Calculated properties

Crystal; Symmetry; System; Theory; Remark; Result
indium arsenide InAs; -; Ti dopant on an In site (TiIn), +1 charge state, 1 × 10²⁰ defects per cm³, excluding phonon scattering by free carriers; PBEsol (partly with r²SCAN force constants) + T-matrix and Boltzmann transport; "the same calculation in r2SCAN missed its lab check on dopants that give free carriers; the defect's scattering is probably a little low; the host's gap nearly or wholly closes in this functional"; "⟨τph-def⁻¹⟩ at 0.5 THz 0.25 ns⁻¹; ⟨τph-def⁻¹⟩ at 1 THz 9.8 ns⁻¹; ⟨τph-def⁻¹⟩ at 1.5 THz 51 ns⁻¹; ⟨τph-def⁻¹⟩ at 2 THz 61 ns⁻¹"
Ge; -; Na at an interstitial site (Na_i), +1 charge state, 1 × 10²⁰ defects per cm³, excluding phonon scattering by free carriers; r²SCAN + T-matrix and Boltzmann transport; this method missed its lab check on dopants that give free carriers; "⟨τph-def⁻¹⟩ at 0.5 THz 0.0069 ns⁻¹; ⟨τph-def⁻¹⟩ at 1 THz 0.13 ns⁻¹; ⟨τph-def⁻¹⟩ at 1.5 THz 0.99 ns⁻¹; ⟨τph-def⁻¹⟩ at 2 THz 14 ns⁻¹; ⟨τph-def⁻¹⟩ at 3 THz 63 ns⁻¹; ⟨τph-def⁻¹⟩ at 4 THz 34 ns⁻¹"
rhombohedral zinc indium gallium oxide ZnInGaO4; R3m; In vacancy, ordered approximant, net defect charge -3 e, 1×10²⁶ defects/m³, e-ph scattering omitted; r²SCAN + T-matrix and Boltzmann transport; "this method missed its lab check on dopants that give free carriers; the defect's scattering is probably a little low; the real, disordered material conducts heat much less well; a lower structure may have been missed; this charge state may not be the stable one"; "⟨τph-def⁻¹⟩ at 0.5 THz 0.20 ns⁻¹; ⟨τph-def⁻¹⟩ at 1 THz 2.7 ns⁻¹; ⟨τph-def⁻¹⟩ at 1.5 THz 12 ns⁻¹; ⟨τph-def⁻¹⟩ at 2 THz 31 ns⁻¹; ⟨τph-def⁻¹⟩ at 3 THz 120 ns⁻¹; ⟨τph-def⁻¹⟩ at 4 THz 130 ns⁻¹"
4H-SiC; -; Hf dopant on a C site (HfC), 4H structure, 1×10²⁰ neutral defects per cm³, hafnium relaxed away from the hexagonal carbon site, resembling an interstitial-vacancy complex; r²SCAN + T-matrix and Boltzmann transport; this method missed its lab check; "⟨τph-def⁻¹⟩ at 2 THz 11 ns⁻¹; ⟨τph-def⁻¹⟩ at 3 THz 790 ns⁻¹; ⟨τph-def⁻¹⟩ at 4 THz 230 ns⁻¹; ⟨τph-def⁻¹⟩ at 6 THz 130 ns⁻¹; ⟨τph-def⁻¹⟩ at 8 THz 250 ns⁻¹; ⟨τph-def⁻¹⟩ at 12 THz 190 ns⁻¹"
zinc-blende AlP; -; Sn dopant on an Al site (SnAl), +1 charge state, 1 × 10²⁰ defects per cm³, excluding phonon scattering by free carriers; PBEsol (partly with r²SCAN force constants) + T-matrix and Boltzmann transport; "the same calculation in r2SCAN missed its lab check on dopants that give free carriers; the defect's scattering is probably a little low"; "⟨τph-def⁻¹⟩ at 1 THz 0.66 ns⁻¹; ⟨τph-def⁻¹⟩ at 1.5 THz 5.9 ns⁻¹; ⟨τph-def⁻¹⟩ at 2 THz 58 ns⁻¹; ⟨τph-def⁻¹⟩ at 3 THz 98 ns⁻¹; ⟨τph-def⁻¹⟩ at 4 THz 59 ns⁻¹; ⟨τph-def⁻¹⟩ at 6 THz 39 ns⁻¹"
Si; -; substitutional Nb impurity (NbSi), off-centre Nb configuration, q = +1, n_def = 1 × 10^20 cm^-3, phonon–electron scattering omitted; PBEsol (partly with r²SCAN force constants) + T-matrix and Boltzmann transport; "the same calculation in r2SCAN missed its lab check on dopants that give free carriers; from a small supercell, whose images affect the defect strongly"; "⟨τph-def⁻¹⟩ at 1 THz 0.45 ns⁻¹; ⟨τph-def⁻¹⟩ at 1.5 THz 2.9 ns⁻¹; ⟨τph-def⁻¹⟩ at 2 THz 15 ns⁻¹; ⟨τph-def⁻¹⟩ at 3 THz 250 ns⁻¹; ⟨τph-def⁻¹⟩ at 4 THz 160 ns⁻¹; ⟨τph-def⁻¹⟩ at 6 THz 150 ns⁻¹"
beta-Si3N4; P63/m; C on N's site, 2c (on the threefold axis) N site, neutral, 1 unpaired electron, 1e20 defects/cm³; HSE06 (partly with r²SCAN force constants) + T-matrix and Boltzmann transport; "the same calculation in r2SCAN missed its lab check; leaves out scattering by the defect's spin or reorientation; this method makes the pure crystal's conductivity far too high"; "⟨τph-def⁻¹⟩ at 2 THz 0.099 ns⁻¹; ⟨τph-def⁻¹⟩ at 3 THz 1.1 ns⁻¹; ⟨τph-def⁻¹⟩ at 4 THz 1.7 ns⁻¹; ⟨τph-def⁻¹⟩ at 6 THz 21 ns⁻¹; ⟨τph-def⁻¹⟩ at 8 THz 25 ns⁻¹; ⟨τph-def⁻¹⟩ at 12 THz 17 ns⁻¹"
c-BP; -; Cr dopant on a B site (CrB), defect density 1e20 cm-3, +1 charge state, 2 unpaired spins, electron-phonon scattering not included; PBEsol (partly with r²SCAN force constants) + T-matrix and Boltzmann transport; "the same calculation in r2SCAN missed its lab check on dopants that give free carriers; leaves out scattering by the defect's spin or reorientation; from a small supercell, whose images affect the defect strongly"; "⟨τph-def⁻¹⟩ at 1.5 THz 0.28 ns⁻¹; ⟨τph-def⁻¹⟩ at 2 THz 1.1 ns⁻¹; ⟨τph-def⁻¹⟩ at 3 THz 20 ns⁻¹; ⟨τph-def⁻¹⟩ at 4 THz 360 ns⁻¹; ⟨τph-def⁻¹⟩ at 6 THz 130 ns⁻¹; ⟨τph-def⁻¹⟩ at 8 THz 150 ns⁻¹"
α-Ga2O3; -; As dopant on a Ga site (AsGa), +2 charge state, 1 × 10²⁰ defects per cm³, excluding phonon scattering by free carriers; r²SCAN + T-matrix and Boltzmann transport; "this method missed its lab check on dopants that give free carriers; the defect's scattering is probably a little low"; "⟨τph-def⁻¹⟩ at 1.5 THz 0.53 ns⁻¹; ⟨τph-def⁻¹⟩ at 2 THz 2.2 ns⁻¹; ⟨τph-def⁻¹⟩ at 3 THz 22 ns⁻¹; ⟨τph-def⁻¹⟩ at 4 THz 62 ns⁻¹; ⟨τph-def⁻¹⟩ at 6 THz 48 ns⁻¹; ⟨τph-def⁻¹⟩ at 8 THz 84 ns⁻¹"
cubic BAs; -; H dopant on an As site (HAs), charge q = 0, with off-site relaxation of H, n_def = 1×10²⁰ cm⁻³; r²SCAN + T-matrix and Boltzmann transport; this method missed its lab check; "⟨τph-def⁻¹⟩ at 1.5 THz 1.2 ns⁻¹; ⟨τph-def⁻¹⟩ at 2 THz 4.1 ns⁻¹; ⟨τph-def⁻¹⟩ at 3 THz 28 ns⁻¹; ⟨τph-def⁻¹⟩ at 4 THz 99 ns⁻¹; ⟨τph-def⁻¹⟩ at 6 THz 89 ns⁻¹; ⟨τph-def⁻¹⟩ at 8 THz 86 ns⁻¹"
zinc-blende Ge0.5Si0.5; -; Fe dopant on a Ge site (FeGe), ordered structure, charge state -1, 1 unpaired electron, free-carrier scattering neglected, defect concentration 1 × 10²⁰ cm⁻³; r²SCAN + T-matrix and Boltzmann transport; "this method missed its lab check on dopants that give free carriers; leaves out scattering by the defect's spin or reorientation; rough, as its electronic state depends on the k-points; the real, disordered material conducts heat much less well"; "⟨τph-def⁻¹⟩ at 0.5 THz 1.1 ns⁻¹; ⟨τph-def⁻¹⟩ at 1 THz 77 ns⁻¹; ⟨τph-def⁻¹⟩ at 1.5 THz 290 ns⁻¹; ⟨τph-def⁻¹⟩ at 2 THz 66 ns⁻¹; ⟨τph-def⁻¹⟩ at 3 THz 56 ns⁻¹; ⟨τph-def⁻¹⟩ at 4 THz 59 ns⁻¹"
alpha-Al2O3; -; Si at an interstitial site (Si_i), +4 charge state, 1 × 10²⁰ defects per cm³, excluding phonon scattering by free carriers; r²SCAN + T-matrix and Boltzmann transport; "this method missed its lab check on dopants that give free carriers; the defect's scattering is probably a little low"; "⟨τph-def⁻¹⟩ at 2 THz 2.8 ns⁻¹; ⟨τph-def⁻¹⟩ at 3 THz 14 ns⁻¹; ⟨τph-def⁻¹⟩ at 4 THz 47 ns⁻¹; ⟨τph-def⁻¹⟩ at 6 THz 340 ns⁻¹; ⟨τph-def⁻¹⟩ at 8 THz 260 ns⁻¹; ⟨τph-def⁻¹⟩ at 12 THz 280 ns⁻¹"